HSE06 run on tetragonal InSi2SbO8 (space group I-4m2, tetragonal) finished: calculated min. direct gap = 2.894 eV
HSE06@PBE run on monoclinic As2S3 (space group C2/m, monoclinic) finished: calculated Eg = 1.38 eV [experiment: As2S3 (amorphous): band gap 2.4 eV]